[r2SCAN+rVV10] rock salt InTe: energy of formation = -0.39 eV/atom; vs observed: InTe (I4/mcm): formation enthalpy = -17.2 kcal/mol (298 K)
[r2SCAN] ZrNb3Re4 (Im-3m): energy of formation = -0.33 eV/atom